InGaZnO4 in a low-density amorphous state at 5.53 g/cm³, Ga atom (bonded to 4 O at 1.83 to 1.90 Å) (the higher in coupling of 2 such), pristine, quenched model 5 | r2SCAN with semicore states (remark: such values missed their lab check; a learned potential made the glass; the sign means little, as η is near 1) | ⁷¹Ga quadrupole coupling constant (C_Q): -11.0 MHz